First-principles data

| Formula | Space group | System | Functional | Remark | Result |
|---|---|---|---|---|---|
| wurtzite GaN | P63mc | Sc on Ga's site next to interstitial N, charge -1, atom: N with 1 N at 1.45 Å, 2 Ga at 1.80 to 2.17 Å and 1 Sc at 1.99 Å, part of the defect | PBEsol ΔSCF on r²SCAN geometries | such values missed their lab check | binding-energy shift of the N 1s photoemission peak from its position in the defect-free material -0.96 eV |
| TaN (tantalum mononitride) | P6̄m2 | bromine diffusing interstitially, Br on the N site with that atom kicked out in the ground state, along the fastest diffusion direction, [001] | r²SCAN + harmonic transition-state theory | not checked against measurements; the small cell strains the interstitial, raising its energy; the small cell strains the saddle, raising its energy; a lower path may have been missed; most of the impurity would be trapped at vacancies, so a measured diffusivity would be lower; reaching this path from the most stable site may cost more | log₁₀[D(100 °C)/(m² s⁻¹)] -79.5; log₁₀[D(400 °C)/(m² s⁻¹)] -47.0; log₁₀[D(800 °C)/(m² s⁻¹)] -32.1; diffusion activation energy Q (from the slope of the Arrhenius plot at 400 °C) 5.37 eV; log₁₀[D₀/(m² s⁻¹)] at 400 °C -6.8 |
| ordered AlSb₀.₅As₀.₅ | P4̄m2 | hydrogen substitutional on antimony (H_Sb), atomically ordered alloy | r²SCAN+rVV10 | - | Bader charge of the H atom in charge state +2 -0.80 e; Bader charge of the H atom in charge state 0 -0.82 e |
| surface-fluorinated bixbyite Y₂O₃(111) (F coverage: 3.1 atoms/nm²) | - | reaction YI* + 2 F* → Y vacancy + YF2I(g) at a top Y atom (originally bonded to 3 O and 3 F), A = 1.94 nm² per surface cell | RPBE//r²SCAN+rVV10 | not checked against measurements; a state may be metastable | desorption energy (E_des) of the etch product 5.81 eV |
| amorphous In-Zn oxide (In:Zn = 1:5) | - | Zn atom (bonded to 4 O; 3.32 Å from the defect) at interstitial H (charge -1; as H on metal; nearest metals Zn at 1.6 Å, Zn at 1.7 Å, Zn at 2.4 Å, Zn at 2.5 Å and In at 3.1 Å) | LAK on r²SCAN geometries | such values missed their lab check; a learned potential made the glass; usually not the lowest form at this charge; the sign means little, as η is near 1 | ⁶⁷Zn quadrupole coupling constant (C_Q) 25.8 MHz |
| aqueous Si(OH)₃-N(CH₃)SiH₃ + HF + H₃O⁺ reaction (Si–N cleavage, SiCN cluster model) | - | associative reaction path, 1 M etchant as a preformed complex, 3 added explicit waters | r²SCAN-D4/SMD//B3LYP-D4 | this method missed its lab check; ωB97M-V's Si-N barriers are far below those from measured etch rates | free energy of activation ΔG_act (25 °C, max. rise from reactants or any prior minimum) 21.2 kJ/mol; log₁₀(k_TST/s⁻¹) per bond (25 °C, [preassociated etchant] = 1 M) 9.1 |
| w-CuI with a 180° domain wall on (213̄0) | - | IDB*-type boundary kinked every 2½ cells, advancing by displacement of its kinks | LDA on r²SCAN+rVV10 geometries | not checked against measurements; the functionals may have ended in unlike forms of the wall; a lower form on the path isn't counted | domain wall formation energy per unit area 18.2 mJ/m² |
| beta-silicon nitride | P6₃/m | carbon–magnesium defect pair (C_N–Mg_Si), most stable geometry for each charge state | DFT-HSE06 | not checked against measurements | relaxation volume in charge state 0 9.5 Å^3 |